Simulation summary

r²SCAN predicts that the (10-10) surface of MgNi3B2 (P6222) (remark: on the MgNi side of (10−10), next to Ni) has an energy of CH4's fragments side by side in r2SCAN of -0.92 eV.